Computed values

Calculations on Sb3PoO9 (Cmcm) with r2SCAN shifted to the HSE06 gap yield a static index of refraction (electronic only) of 2.16, an ε_inf of 4.65, an index of refraction n for 589 nm light of 2.75, an optical anisotropy Δn in the long-wavelength limit of 0.217, a birefringence at a wavelength of 589 nm of 0.552 and a photon energy hν at the 1 per micron onset of direct absorption of 1.92 eV. With r2SCAN shifted to the HSE06 gap, we obtain for In₃Al₂F₉ (R3̄c) a static index of refraction (electronic only) of 1.76, an ε_inf of 3.08, an index of refraction n for 589 nm light of 1.81, an optical anisotropy Δn in the long-wavelength limit of 0.018, a birefringence at a wavelength of 589 nm of 0.016 and a constringence of 19. With r2SCAN+rVV10 shifted to the HSE06 gap, we obtain for LiAg₃HfTe₄ (P4̄3m) a static index of refraction (electronic only) of 2.65, an ε_inf of 7.02, an index of refraction n for 589 nm light of 2.95, a photon energy hν at the 1 per micron onset of direct absorption of 2.73 eV, a calculated absorption edge offset above Eg of 0.39 eV and a photon energy hν at the 10 per micron onset of direct absorption of 2.98 eV. With r2SCAN shifted to the HSE06 gap, we obtain for Na₄PdU₃N₈ (C2/m) a static index of refraction (electronic only) of 2.68, an ε_inf of 7.19, an index of refraction n for 589 nm light of 3.20, an optical anisotropy Δn in the long-wavelength limit of 0.830, a birefringence at a wavelength of 589 nm of 1.340 and a photon energy hν at the 1 per micron onset of direct absorption of 2.09 eV. Calculations on Li₄BiNiO₆ (C2) with r2SCAN+U shifted to the HSE06 gap yield a static index of refraction (electronic only) of 2.12, an ε_inf of 4.51, an index of refraction n for 589 nm light of 2.26, an optical anisotropy Δn in the long-wavelength limit of 0.214, a birefringence at a wavelength of 589 nm of 0.263 and a photon energy hν at the 1 per micron onset of direct absorption of 2.38 eV. With r2SCAN shifted to the HSE06 gap, we obtain for CsTl₂MgF₅ (Immm) a static index of refraction (electronic only) of 1.75, an ε_inf of 3.06, an index of refraction n for 589 nm light of 1.79, an optical anisotropy Δn in the long-wavelength limit of 0.053, a birefringence at a wavelength of 589 nm of 0.067 and a constringence of 28. Calculations on pyrochlore Sm₂Tc₂O₇ with r2SCAN shifted to the HSE06 gap (remark: 4f levels left out) yield a static index of refraction (electronic only) of 2.29, an ε_inf of 5.26, an index of refraction n for 589 nm light of 2.40, a constringence of 14, a photon energy hν at the 1 per micron onset of direct absorption of 3.06 eV and a calculated absorption edge offset above Eg of 0.22 eV. With r2SCAN+rVV10 shifted to the HSE06 gap, we obtain for Cs₂S₂ (Immm) a static index of refraction (electronic only) of 1.80, an ε_inf of 3.23, an index of refraction n for 589 nm light of 1.85, an optical anisotropy Δn in the long-wavelength limit of 0.171, a birefringence at a wavelength of 589 nm of 0.195 and a constringence of 18.